Calculated properties

formula	space group	case	functional	remark	result
a-In-Zn-O (cation ratio In:Zn = 1:5)	-	O atom (bonded to 1 In and 3 Zn at 1.95 to 2.11 Å), melt-quench model no. 6, without defects	r2SCAN	such values missed their lab check; a learned potential made the glass	¹⁷O quadrupole coupling C_Q (eQV_zz/h) -2.71 MHz; electric field gradient asymmetry parameter 0.29
ZnO	-	Al–Cu defect pair (Al_Zn–Cu_Zn), charge +1, spin 1/2, about Cs symmetry, nucleus: Zn with 4 O at 1.97 to 1.99 Å, 3.18 Å from the atom with the most spin, mean of 2 alike	PBEsol on HSE06 geometries	-	eQV_zz/h (⁶⁷Zn) -3.37 MHz; ∫(ρ↑ − ρ↓) dV over the atom's Voronoi cell 0.003 electrons
AlN(10-10) with NH2 and H coadsorbed on all surface Al and N sites, respectively (one per site)	-	reaction N-H* + N-Al(NH2)2* → (N)2Al(NH2)* + NH3 (condensation; following N-H* + AlMe3 → N-AlMe2* + CH4 and then N-AlMe2* + NH3 → N-AlMe(NH2)* + CH4 and then N-AlMe(NH2)* + NH3 → N-Al(NH2)2* + CH4; the grafted Al is bonded to one N and one NH2 of the surface), in-plane supercell area of 0.93 nm²	r²SCAN+rVV10	may be largely strain	vacuum-referenced highest occupied level of the reacted slab once any volatile product has desorbed -5.02 eV; post-reaction slab LUMO (vs. vacuum, any volatile product removed) -1.74 eV; outward dipole of the supercell after the reaction and removal of any gaseous by-product, minus that of the pre-reaction surface 0.01 e Å
V_Ga near the HfO2/(0001)-oriented GaN interface	-	in GaN, 0.9 Å from interface 1 (GaN (0001), Ga face, against HfO2), 3 N + 1 O neighbours	r2SCAN	one site in one model; the defect moves or rebonds away from this site; includes a wider rearrangement of the stack; not converged with the cell's size; the same calculation in HSE06 missed its lab check	U_eff = E(q+1) + E(q−1) − 2E(q) at q = +3 1.13 eV; U_eff = E(q+1) + E(q−1) − 2E(q) at q = +2 0.01 eV; U_eff = E(q+1) + E(q−1) − 2E(q) at q = +1 0.60 eV; U_eff = E(q+1) + E(q−1) − 2E(q) at q = 0 -1.39 eV
amorphous Ta2O5 with 4.7 OH/nm²	-	reaction O-H* + O-Ta(NtBu)(NEt2)2* → (O)2Ta(NtBu)(NEt2)* + HNEt2 (later ligand exchange; following O-H* + Ta(NtBu)(NEt2)3 → O-Ta(NtBu)(NEt2)2* + HNEt2; the grafted Ta is bonded to one O of the surface), A = 1.27 nm² per surface cell	transition-state theory on RPBE//r²SCAN+rVV10	r2SCAN+rVV10 missed its lab check on barriers; may be largely strain; one patch of a glass that a learned potential made; other bonds change too; the starting surface has a lower form	log10 k (k in s⁻¹) at 100 °C 6.7; log10 k (k in s⁻¹) at 200 °C 7.9; log10 k (k in s⁻¹) at 300 °C 8.7; log10 k (k in s⁻¹) at 400 °C 9.3
rock-salt PbSe	Fm-3m, cubic	Nb substitutional on Pb	DD-RSH-CAM	a less sure level; a charge may not be stable; this method missed its lab check on levels	0–0 transition energy for electron capture starting from charge state +3 0.27 eV; relaxation energy E_rel (electron capture, initial charge +3) 0.19 eV; mean phonon energy ħω for electron capture at q = +3 19 meV; lower bound on the Huang–Rhys factor S for electron capture in charge state +3 10.3; classical electron capture barrier ΔEb (initial charge +3) 0.01 eV
bare SnO2 rutile (110) surface	-	C atom (in C5H7O2; bonded to 3 H and C; one of 2 alike) of reacted acetylacetone (enol) (split into C5H7O2 (on Sn) and H (on O)), surface concentration Γ = 0.78 nm⁻²	PBEsol ΔSCF on r²SCAN+rVV10 geometries	its lab check passed, but had no case like this; other products may be lower	C 1s binding energy (referenced to the vacuum level of the adsorbate-free surface, calibrated to one measured line) 290.68 eV
water-solvated [Y(C3H2O4)(OH)(H2O)4] complex	-	pentagonal bipyramidal, singlet, ligand bound by 2 carboxyl O; ligand, in any protonation state: malonate	B3LYP-D4/C-PCM with no outer waters	-	bond length r(O-H) at the H bearing the most positive charge 0.970 Å; zero-point vibrational energy (ZPVE) 420.8 kJ mol⁻¹; Y coordination number 7
individual V atom on a free-standing 1H-MoSe2 membrane with a hole of one Mo atom and the six Se atoms bonded to it	-	-	HSE06+rVV10 on r²SCAN+rVV10 geometries	the same calculation in r2SCAN+rVV10 missed its lab check; includes a lasting relaxation of the sheet; the empty opening is metastable	Eb at the lowest-energy site, relative to the free atom (positive = bound) 6.27 eV; energy of the most strongly bound site measured from the adatom state on the pristine sheet -4.66 eV
wet-etch step in which aqueous NH2O⁻ breaks the Si-H bond of the silicon model cluster Si(SiH3)(OH)2-H	-	3 additional explicit water molecules, 1 M etchant, associative mechanism	LC-ωPBE-D3(BJ)/SMD//B3LYP-D4	this method missed its lab check; a lower path may exist	overall free-energy barrier ΔG‡ (25 °C, largest climb from the reactants or any earlier minimum) 71.3 kJ mol⁻¹; log10 of the reaction rate per bond in 1/s from the Eyring equation at 25 °C with 1 M etchant 0.3
Si(100)-(2×1):F with one F per dimer atom	-	etch step (*Si)2CF2 → the surface without it + CF2(g) (CF2 leaving; once the site has reacted with 1 F2; C in place of the reacting Si atom), simulation cell of 1.18 nm²	RPBE//r²SCAN+rVV10	r2SCAN+rVV10 missed its lab check on barriers; no saddle was found	activation energy barrier 2.48 eV
intermediate in the aqueous cleavage of the Si-C bond of Si(OH)3-CH2F (a cluster model of a low-k film, as made or after a plasma) by HF2⁻	-	3 further explicit waters, etchant at 1 mol/L, associative path; at this point: adduct	ωB97M-V/SMD//B3LYP-D4	-	Wiberg bond index of the Si–C bond to the leaving group 0.72; IAO atomic charge at the Si centre 1.81 e; IAO partial charge of the leaving carbon atom -0.38 e; Wiberg index of the Si–F bond just formed 0.44